First-principles data

Compound  Symmetry  Functional  Atomic volume [Å³ per atom]
Ru2Si3Ge  Pn-3m  MACE-MPA-0 (machine-learned potential)  15.8